Computed values

GGA-PBE predicts that In2AlGaS6 (R3) has a hole mass (harmonic mean over directions) of 0.670 m_e and an energy of mixing from InGaS3 and InAlS3 in the R3c structure of 1.124 meV/atom.